Calculated properties

| Compound | Symmetry | Functional | Formation energy per atom [eV per atom] |
|---|---|---|---|
| TiWN | P4/nmm | GGA-PBEsol | -0.41 |